Within transition-state theory on ωB97M-V//r2SCAN+rVV10, the reaction Si-H* + InMe3 → Si-InMe2* + CH4 (ligand exchange on a hydrogen-ended surface) on Si(100)-(2×1)-H with singly H-terminated dimer atoms (surface supercell of 1.18 nm²) (remark: not checked against measurements) is found to have a log10 of the rate coefficient in s⁻¹ for crossing the barrier out of the adsorbed state at 300 °C of 0.4 and a log10 of the rate coefficient in s⁻¹ for crossing the barrier out of the adsorbed state at 400 °C of 2.2. Within transition-state theory on HSE06-D3(BJ)//r2SCAN+rVV10, the reaction AsH3(g) → AsH2* + H* (dissociative adsorption) at the two atoms of one dimer (bare Ge and bare Ge) on bare Si(001)-2×1 surface (surface supercell of 2.36 nm²) (remark: r2SCAN+rVV10 missed its lab check on barriers; the adsorbed state is at another site) is found to have a log10 of the rate coefficient in s⁻¹ for crossing the barrier out of the adsorbed state at 400 °C of 6.1, a log10 of the rate coefficient in s⁻¹ for crossing the barrier out of the adsorbed state at 600 °C of 7.6, a log10 of the rate coefficient in s⁻¹ for crossing the barrier out of the adsorbed state at 800 °C of 8.6 and a log10 of the rate coefficient in s⁻¹ for crossing the barrier out of the adsorbed state at 1000 °C of 9.2. Within transition-state theory on RPBE//r2SCAN+rVV10, the etch step (*O)3Ge(OH) + HF(g) + H2O(g) → (*O)3GeF + H2O(g) + H2O(g) (HF replacing OH, with H2O as the proton's relay; Ge in place of the reacting Si atom) on α-cristobalite SiO₂ cut along the (101) plane and hydroxylated to 4.9 Q³ Si–OH groups per nm² (in-plane cell area of 1.63 nm²) (remark: r2SCAN+rVV10 missed its lab check on barriers; a lower path may exist; the products lie above the transition state) is found to have a common logarithm of the rate coefficient in s⁻¹ for crossing the barrier from the adsorbed state at 25 °C of -2.3, a common logarithm of the rate coefficient in s⁻¹ for crossing the barrier from the adsorbed state at 250 °C of 3.8 and a common logarithm of the rate coefficient in s⁻¹ for crossing the barrier from the adsorbed state at 600 °C of 7.0. Within transition-state theory on rev-vdW-DF2//r2SCAN+rVV10, the reaction SiH3CH3(g) → SiH2CH3* + H* (dissociative adsorption) at the two atoms of one dimer (bare Si and bare Si) on adsorbate-free Si(001)-(2×1) with one Sb atom immediately below the reaction site (surface supercell of 2.36 nm²) (remark: r2SCAN+rVV10 missed its lab check on barriers) is found to have a log10 of the rate coefficient in s⁻¹ for crossing the barrier out of the adsorbed state at 800 °C of 10.4 and a log10 of the rate coefficient in s⁻¹ for crossing the barrier out of the adsorbed state at 1000 °C of 10.6.